{"compound": "Ca4Zn3F14", "space_group": "P-62m", "method": "r²SCAN", "first-neighbor distance r(Zn–F) [Å]": 1.94, "first-neighbor distance r(Ca–F) [Å]": 2.33}